First-principles data

1. amorphous In-Ga-Zn-O (In:Ga:Zn = 1:1:4), Zn atom (neighbours O at 1.93, 1.93 and 2.04 Å; nearest metal Zn at 2.95 Å; 1.99 Å from the defect) at an O vacancy (charge +1; the missing O was bonded to 2 In and 2 Zn; nearest metals In at 1.7 Å, Zn at 2.0 Å, Zn at 2.3 Å, Ga at 3.0 Å and In at 3.1 Å): LAK on r2SCAN geometries (remark: not checked against measurements; a learned potential made the glass; the isotropic part lacks core polarization; this form is never the stable one in HSE06) A_iso(⁶⁷Zn) 56.4 MHz, ⁶⁷Zn HFC tensor principal value of least magnitude 49.4 MHz, intermediate-magnitude principal component of the zinc-67 hyperfine interaction 50.8 MHz, ⁶⁷Zn HFC tensor principal value of greatest magnitude 69.1 MHz
2. In₂O₃ in the amorphous phase, O atom (neighbours In at 2.12 Å (which has 5 O), In at 2.15 Å (5 O), In at 2.15 Å (4 O), In at 2.52 Å (6 O); 2.73 Å from the defect) at an O vacancy (charge +1; the missing O was bonded to 3 In; nearest metals In at 1.9 Å, In at 2.0 Å, In at 2.9 Å, In at 3.6 Å and In at 3.7 Å): LAK on r2SCAN geometries (remark: a learned potential made the glass; it may ionize in a larger cell; this form is never the stable one in HSE06) s-projected atomic spin population (PAW sphere) 0.007 electrons, l = 1 projected spin population in the atom's PAW augmentation sphere 0.044 electrons
3. surface reaction Ir(CH₂CHCH₂)₂(ads) + O(ads) → Ir(CH₂CHCH₂)(CH₂CCH₂)(ads) + OH(ads) on Ir(111): optB88-vdW//rev-vdW-DF2 (remark: this method puts whole depositions too far uphill) energy change of the surface reaction, each species adsorbed on its own 0.02 eV
4. V_O defect in amorphous In-Ga-Zn oxide, In/Ga/Zn = 3/1/1, Fermi energy at EC, chemical potential set by ½O₂: HISS (remark: a learned potential made the glass; not checked against measurements) standard deviation over samples of the lowest formation energy plus long-range migration barrier, charge +2 0.30 eV